crystal; symmetry; system; method; result; experimental value
α-titanium; P6_3/mmc; -; r2SCAN+rVV10; "density 4.63 g/cm³; cohesive energy 4.90 eV/atom; states at Fermi level 0.803 per eV per atom"; density = 4.54 g/cm³ (α (hcp), 293 K), cohesive energy = 112 kcal/mol (298 K)
Sn8IrW7O32; P1; (110) surface; r²SCAN; surface energy 0.6 J/m2; -
GaSiTe; R-3m; (0001) facet; r2SCAN+rVV10; ionization potential 5.3 eV; -
Cu2Sr4O7; P2_1/c; -; HSE; calculated band gap 2.2 eV; -
Ho5AsS4; Immm; -; r²SCAN; bulk modulus 102 GPa; -
MgHf2Al5; Pbam; -; r²SCAN; magnetic moment 0.0 μB/atom; -
silver gallium telluride; I-42d; (110) facet; r2SCAN+rVV10; "semilocal electron affinity 4.16 eV; semilocal ionisation energy 5.08 eV"; -
RuV2N; P6_3/mmc; -; r²SCAN; "shear modulus 143 GPa; Young's modulus 368 GPa"; -